Simulation summary

Within DFT-r2SCAN, RuPSe in P2$_{1}$/c is found to have a bulk modulus B of 165 GPa.
Within DFT-HSE06, AlAg$_{2}$ in Cmc2$_{1}$ is found to have a volume per atom of 17.2 Å3/atom.